1. NiSi (nickel monosilicide) (Pnma, no. 62), freestanding (010) thin film (t = 1.17 nm), thickness: 7 atomic layers, top-side adsorbate: ordered O at 3.5 atoms/nm², temperature: 300 K, transport direction: [001]: RPBE on rescaled r²SCAN geometries (remark: not checked against measurements) ballistic conductance per unit width 5.05 G₀/nm, Sharvin conductance per unit cross section GSh/A 0.330 ×10¹⁵ S/m², area-normalized ballistic conductance relative to bulk 0.674, conductivity relative to bulk at the same constant relaxation time 0.341, ballistic conductance relative to the clean film along the same crystal direction 0.743
2. NiAl (nickel monoaluminide) (Pm-3m, no. 221), freestanding (110) thin film (t = 3.04 nm), thickness: 15 atomic layers, top-side adsorbate: ordered H at 8.6 atoms/nm², temperature: 300 K, transport direction: [001]: PBEsol on rescaled r²SCAN geometries (remark: not checked against measurements) ballistic Landauer conductance per unit width at μ − EF = -0.2 eV 34.2 G₀/nm, ballistic Landauer conductance per unit width at μ − EF = -0.1 eV 34.4 G₀/nm, ballistic Landauer conductance per unit width at μ − EF = +0.1 eV 32.2 G₀/nm, ballistic Landauer conductance per unit width at μ − EF = +0.2 eV 29.5 G₀/nm